Computed values

* α-In2Se3-type AlGaSe3 QL, atomic order Se-Al-Se-Ga-Se (bottom first), the polar form is the one with its fourfold metal below, uniform polarization reversal at fixed lattice, starting with the fourfold metal below and sixfold above, s is the path length over all atoms: r2SCAN+rVV10 (remark: not checked against measurements) vacuum-to-vacuum electrostatic potential step (top minus bottom, s = 2.46 Å) 0.04 V, vacuum-to-vacuum electrostatic potential step (top minus bottom, s = 2.79 Å) 0.38 V, vacuum-to-vacuum electrostatic potential step (top minus bottom, s = 3.15 Å) 0.82 V, vacuum-to-vacuum electrostatic potential step (top minus bottom, s = 3.47 Å) 1.26 V, vacuum-to-vacuum electrostatic potential step (top minus bottom, s = 3.78 Å) 1.57 V, vacuum-to-vacuum electrostatic potential step (top minus bottom, s = 4.12 Å) 1.71 V